Simulation summary

formula  symmetry  functional  remark  lowest photon energy with direct absorption coefficient α_dir ≥ 1 μm⁻¹ [eV]  calculated onset–gap separation (E_onset − E_gap) [eV]  lowest photon energy with direct absorption coefficient α_dir ≥ 10 μm⁻¹ [eV]  direct optical absorption coefficient α at λ = 589 nm [per μm]  ideal PCE at 0.5 μm absorber thickness (direct transitions only) [%]
BeSeO3·H2O  P212121  r2SCAN shifted to the HSE06 gap  -  6.68  0.10  6.77  0.00  0.0
Ga4BaO7  P63/m  r2SCAN shifted to the HSE06 gap  -  5.01  0.12  5.71  0.00  0.0
Bi4Ti3O12  C2/m  r2SCAN shifted to the HSE06 gap  -  4.05  0.77  4.76  0.00  0.0
Li2GeTeO6  R3  r2SCAN shifted to the HSE06 gap  -  5.48  0.23  6.02  0.00  0.0
Ca2KCs2Cl7  I4/mmm  r2SCAN+rVV10 shifted to the HSE06 gap  -  6.62  0.23  7.32  0.00  0.0
Cu3(SeO3)2F2  C2/m  r2SCAN+rVV10 shifted to the HSE06 gap  -  3.73  0.01  3.77  0.00  0.5
ferrous pyrophosphate  P-1  r2SCAN+U shifted to the HSE06 gap  -  4.27  0.06  6.51  0.00  0.0
Ti3Ac2Cs2O10  I4/mmm  r2SCAN shifted to the HSE06 gap  -  4.12  0.70  4.65  0.00  0.2
Sr3H5Br  Cmcm  r2SCAN shifted to the HSE06 gap  -  4.11  0.74  4.32  0.00  0.1
C12H13CuNO3  P-1  r2SCAN+rVV10 shifted to the HSE06 gap  -  2.99  0.00  3.38  0.00  3.2
C10H14LiN5O3  P-1  r2SCAN+rVV10 shifted to the HSE06 gap  -  5.09  0.04  5.59  0.00  0.0
CsNdGeI6  P312  r2SCAN+rVV10 shifted to the HSE06 gap  4f levels left out  3.50  0.01  3.57  0.00  1.3